rocksalt mercuric oxide (100) surface (Fm-3m, cubic); r2SCAN+rVV10; work function: 5.2 eV
Sc6Al2O (100) surface (Fm-3m, cubic); r2SCAN+rVV10; surface energy: 1.5 J/m²
TiN(100)/NaCl(100); r2SCAN+rVV10 (remark: this method failed a lab check: work of separation); work of separation per unit area: 0.334 J/m²
Pm-3m SrTiO3(110) on Cmc21 BaZnF4(110); r2SCAN+rVV10 with HSE06 band edges; valence band discontinuity ΔEv (positive if higher in SrTiO3): 1.80 eV; conduction band discontinuity ΔEc (positive if higher in SrTiO3): -2.03 eV
Gd2BiO2(001)/δ-NbN(100); r2SCAN+rVV10; work of separation per unit area: 1.61 J/m²; shortest film–substrate distance: 2.44 Å; work function of Gd2BiO2 minus that of NbN: 0.783 eV
Hf9HgPb2 (P4/mmm); r2SCAN; atomic volume: 22 Å^3/atom
film of Tm(0001) on Li2CeN2(0001); r2SCAN+rVV10 with HSE06 band edges (remark: this method failed a lab check: a barrier's change between two metals on one substrate; 4f levels left out); Schottky barrier Φn: 0.694 eV; Schottky barrier Φp: 1.98 eV
β-Al0.25In0.25Ga1.5O3/β-AlIn0.25Ga0.75O3 on β-Ga2O3(010); a dielectric-dependent hybrid + spin-orbit coupling; conduction band discontinuity ΔEc (positive if higher in β-AlIn0.25Ga0.75O3): 0.622 eV; calculated bandgap of β-Al0.25In0.25Ga1.5O3: 5.02 eV; calculated bandgap of β-AlIn0.25Ga0.75O3: 5.73 eV
film of Ir(001) on zircon-type HfSiO4(101); r2SCAN+rVV10 (remark: this method failed a lab check: a work of adhesion's change between two substrates); interface separation energy: 1.87 J/m²; W_adh (upper limit 2 × metal surface energy): 1.87 J/m²; equilibrium contact angle: 118 degrees
monolayer HfSe2 supported on Mg(0001); r2SCAN+rVV10; unrelaxed work of separation W_sep: 0.529 J/m²; sheet-to-surface distance: 2.70 Å; WF of the contact: 3.93 eV; sheet-induced vacuum level shift: 0.926 eV
Cm AlGa3N4(010) [wurtzite (11-20)] on Fd-3m MgAl2O4(111); r2SCAN+rVV10 with HSE06 band edges; valence band discontinuity ΔEv (positive if higher in AlGa3N4): 0.744 eV; conduction band discontinuity ΔEc (positive if higher in AlGa3N4): -2.79 eV
Sr(10-11)/ZrC(100); r2SCAN+rVV10; work of separation per unit area: 1.31 J/m²; shortest film–substrate distance: 2.67 Å; work function of Sr minus that of ZrC: -1.51 eV
LaS(100)/HfN(100), coincidence cell 2; r2SCAN+rVV10; work of separation per unit area: 1.09 J/m²; shortest film–substrate distance: 2.82 Å; work function of LaS minus that of HfN: -0.157 eV
hexagonal GaN(0001)B/BP(111)A, coincidence cell 2; r2SCAN+rVV10; work of separation per unit area: 4.66 J/m²; shortest film–substrate distance: 1.59 Å; interfacial dipole shift: -1.49 eV
GaAs(110)/MgTe2(110) junction; r2SCAN+rVV10 with HSE06 band edges; valence band discontinuity ΔEv (positive if higher in GaAs): 0.742 eV; conduction band discontinuity ΔEc (positive if higher in GaAs): 0.305 eV
Ar(110)/CaSnF6(11-20) junction, coincidence cell 2; r2SCAN+rVV10 with HSE06 band edges; valence band discontinuity ΔEv (positive if higher in Ar): 0.425 eV; conduction band discontinuity ΔEc (positive if higher in Ar): 2.87 eV